Simulation summary

compound, method, "shortest O-Al distance (adsorbate O, surface Al) [Å]", largest C-H bond length inside the adsorbate [Å], adsorbate C–O bond length [Å], adsorbate O–H bond length [Å]
CH₃OH adsorbed on the Al/Cu-terminated (101) surface of θ-CuAl₂, rev-vdW-DF2, 2.00, 1.10, 1.46, 1.00